First-principles data

1. CoCu2Ni2 (P-3m1), Mn substituting for Co, 1 of 7 replaced: r2SCAN electronic density of states near the Fermi level (within about 0.4 eV) 0.720 states/eV per atom, electron spin polarization in an energy window around EF -58.46 %, cell spin magnetic moment 24.03 Bohr magnetons, largest local magnetic moment (spin contribution) 3.518 Bohr magnetons